First-principles data

With r2SCAN+rVV10, we obtain for the (100) surface of MnWSb$_7$(BF$_4$)$_7$F$_{36}$ (Cmm2) a surface energy σ of 0.14 J/m².

Calculations on the (001) surface of AcNi$_2$As$_2$ (I4/mmm) (spin-paired calculation) with DFT (r2SCAN) yield a surface energy σ of 1.06 J/m².

With DFT (r2SCAN), we obtain for the (151) surface of ScWB$_3$ (Cmcm) a surface energy σ of 2.92 J/m².

With DFT (r2SCAN), we obtain for the (21$\bar{1}$) surface of Ti$_9$N$_7$ (P$\bar{1}$) a surface energy σ of 1.70 J/m².

Calculations on the (11-20) surface of BaCaMgMoO6 (R3) with DFT (r2SCAN) yield a surface energy σ of 1.07 J/m².

With DFT (r2SCAN), we obtain for the (001) surface of Ag$_2$HgSiSeS$_3$ (Cm) a surface energy σ of 0.30 J/m².

Calculations on the (110) surface of PtZn$_3$ (Pm$\bar{3}$m) with DFT (r2SCAN) yield a surface energy σ of 1.15 J/m².

With DFT (r2SCAN), we obtain for the (11$\bar{2}$0) surface of LiAl$_2$TaO$_6$ (R3) a surface energy σ of 1.62 J/m².

Calculations on the (021) surface of Hf3Ti3C2N3 (Cm) with DFT-PBEsol yield a surface energy σ of 2.47 J/m².

Calculations on the (121) surface of Hf$_4$ReZn$_3$ (Pmmm) with DFT-PBEsol yield a surface energy σ of 2.13 J/m².

Calculations on the (211) surface of β-Hf with DFT (r2SCAN) yield a surface energy σ of 1.48 J/m².

Calculations on the (101) surface of ReAlGe (I4mm) with DFT (r2SCAN) (remark: may be polar) yield a surface energy σ of 2.36 J/m².